crystal & system & theory & remark & bond length Co-H [Å] & shortest bond length Co-Si [Å] & longest bond length Co-Si [Å] \\
\hline
clean Si-Co-Si trilayer-terminated CoSi$_2$(111) & surface Co atom (bonded to H and 7 Si; 0.6 Å below the adsorbate-free surface's top heavy atom) beside reacted AlH3(NMe3) (split into C3H11AlN (on Co and Si) and H (on Co)), coverage 0.91 per nm² & r2SCAN+rVV10 & other products may be lower & 1.58 & 2.26 & 2.37 \\